{"formula": "PtPb3Se3Te", "sg": "P4/mmm", "xc": "DFT-PBEsol", "density [g/cm³]": 9.379, "mean distance to the nearest neighbour [Å]": 2.921, "lattice constant a [Å]": 5.983, "lattice constant c [Å]": 5.842, "mean distance from the Pb site to its 6 nearest neighbours [Å]": 2.968}